Crystal; System; Theory; Remark; Defect charge state q at the Fermi level of the electrode [e]; Bader electrons gained by the electrode from the defect; Nearest Hf-Hf distance spanning the vacancy [Å]
oxygen vacancy in TiN(001)/m-HfO₂(010)/TiN(001) stack (+3.7 O/nm²); in monoclinic HfO₂, 9.6 Å from the outermost electrode layer at interface 2, site with 4 Hf nearest neighbours, areal density 9.4×10¹³ cm⁻²; HSE06 hybrid DFT; one site in one model; 0.00; 0.00; 3.40